Computed values

Calculations on La2Zn2SbAsO2 (P4mm) with r2SCAN yield a distance to the convex hull of 7 meV per atom, a cohesive energy of the solid of 4.75 eV atom⁻¹, a crystallographic density D$_x$ of 6.54 g/cc and a ΔE$_f$ with SOC of -2.009 eV atom⁻¹.
Calculations on K3ScSi2O7 (P63/mmc) with HSE06 yield a high-frequency dielectric constant of 2.66, an index of refraction of 1.63, an optical birefringence of 0.017, a reflectance in the transparent region below the gap of 0.057 and an electronic dipole polarizability of 15.9 Å³ per formula unit.
Calculations on orthorhombic YRhSi (Pnma, No. 62) with r2SCAN yield a SC gap of 0.039 meV, a λ$_L$ of 78 nm, a coherence length of 1500 nm, a renormalized Sommerfeld coefficient γ$_0$(1 + λ$_{ep}$) of 4.0 mJ/(K² mol of formula units), a density of states at the Fermi level for both spins of 0.41 per eV per atom and a plasma energy ħω_p of 3.0 eV.
Calculations on rhombohedral In$_2$AlCrO$_6$ (R3, No. 146) with r2SCAN+U yield a specific isochoric heat capacity c$_v$ at T = 298 K of 0.455 J g⁻¹ K⁻¹.
With r2SCAN, we obtain for the antimony 3d core state in trigonal BaMg$_2$Sb$_2$ (P$\bar{3}$m1, No. 164) (reference: antimony, in space group 166) a binding energy relative to the valence band maximum of 526.80 eV, a BE shift of -1.40 eV, a core-level shift in the initial-state approximation of -2.00 eV and a final-state relaxation component of ΔBE of 0.60 eV.
Calculations on tetragonal Ba$_2$HfZrN$_4$ (P4mm, No. 99) (absolute temperature 600 K) with r2SCAN yield a κ$_{ph}$ ∥ a of 3.1 W/(m·K), a lattice contribution to the b-axis thermal conductivity of 3.1 W/(m·K) and a κ$_L$,c of 1.9 W/(m·K).
With r2SCAN, we obtain for tetragonal LaNi$_2$Si$_2$ (I4/mmm, No. 139) a maximum phonon frequency of 337 cm^-1, an average phonon frequency ⟨ω⟩ of 199 cm^-1, a Debye temperature from the mean phonon frequency of 381 K, a largest phonon band gap of 73 cm^-1, a zero-point vibrational energy of 37.0 meV per atom and a specific isochoric heat capacity c$_v$ at T = 298 K of 0.365 J g⁻¹ K⁻¹.
With r2SCAN, we obtain for cubic Mg$_6$MnS$_8$ (Fm$\bar{3}$m, No. 225) (absolute temperature 300 K) a cutoff frequency for 50% of the phonon heat transport of 83 cm^-1 and a cutoff frequency for 90% of the phonon heat transport of 236 cm^-1.
Calculations on monoclinic Ag$_2$MgP$_2$S$_6$ (C2/c, No. 15) (absolute temperature 300 K) with r2SCAN+rVV10 yield a lattice thermal conductivity of 1.5 W/(m·K), an isotopically pure lattice thermal conductivity of 1.5 W/(m·K), a κ$_{ph}$ with boundary scattering for 100 nm grains of 1.1 W/(m·K), a phonon thermal diffusivity D$_{ph}$ of 0.88 mm²/s, a constant-volume volumetric heat capacity ρc_v of 1.72 MJ/(m³ K) and a mode-heat-capacity-weighted average anharmonic linewidth as a percentage of frequency of 6.2.
Calculations on monoclinic InSeS (P2$_1$/c, No. 14) (absolute temperature 600 K) with r2SCAN+rVV10 yield a lattice thermal conductivity κ$_L$ of an individual 100 nm crystallite along the a axis of 0.97 W/(m·K), a κ$_L$ ∥ b (within one 100 nm grain) of 0.65 W/(m·K) and a phonon thermal conductivity in the c direction inside one 100 nm grain of 1.0 W/(m·K).
With r2SCAN and r2SCAN+rVV10, we obtain for cubic Th$_3$Bi$_4$ (I$\bar{4}$3d, No. 220) a static dielectric constant ε$_0$ of 38.6.
With r2SCAN+SOC, we obtain for electrons in Cu2HgGeTeSe3 (Cm) (remark: The undoped crystal's own electrons and holes change the coefficient by 10 μV/K or more up to 10¹⁹ per cm³ at 300 K, up to 10¹⁹ at 600 K and up to 10²⁰ at 900 K, and the second set's often at heavier doping and lower temperature too. Those values hang on the overlap, and on giving electrons and holes the same relaxation time. r2SCAN can close a real gap. HSE06 gives these bands a gap of 0.38 eV) a maximum power factor divided by relaxation time at 300 K of 2.7 ×10¹⁰ W/(m K² s), a maximum power factor divided by relaxation time at 600 K of 10 ×10¹⁰ W/(m K² s) and a maximum power factor divided by relaxation time at 900 K of 20 ×10¹⁰ W/(m K² s).
Calculations on trigonal Y$_3$Ga$_5$ZrO$_{14}$ (P321, No. 150) with r2SCAN yield an average high-frequency dielectric constant ε$_∞$ of 3.80.
Calculations on tetragonal AgInGeSe$_4$ (I$\bar{4}$, No. 82) with r2SCAN+rVV10 and r2SCAN yield a C16 of 0.0 GPa.
Calculations on monoclinic strontium orthogermanate (P2$_1$/c, No. 14) (absolute temperature 300 K) with r2SCAN yield a median mean free path (MFP) of heat-conducting phonons of 15 nm, a median group velocity v$_g$ of the heat carriers of 2.6 km/s and a median lifetime of the phonons responsible for heat conduction of 4.6 ps.
With r2SCAN+rVV10, we obtain for Ge2SeS (Pmc21) (at 300 K) a cutoff frequency for 50% of the phonon heat transport of 50 cm^-1 and a cutoff frequency for 90% of the phonon heat transport of 105 cm^-1.